DFT results

Formula; Space group; Method; Remark; Alloy formation enthalpy from the I4̄2d parent compounds GeSe₂ and SnSe₂ [meV per atom]
monoclinic SnGe₃Se₈; C2; hybrid DFT (HSE06); doubtful: it includes the strain energy of another functional's geometry; 0.146